Formula  Space group  Theory  Result
ordered MgS0.5Se0.5  Cm  r2SCAN meta-GGA  calculated density 2.725 g/cm^3; average nearest-neighbor distance 2.479 angstrom; a 15.05 angstrom; b lattice parameter 4.119 angstrom; lattice constant c 9.729 angstrom; conventional unit-cell parameter β 104.6 °
PbNbO3  Pm-3m  DFT-LDA  DOS within ~0.2 eV of E_F 0.397 states/eV per atom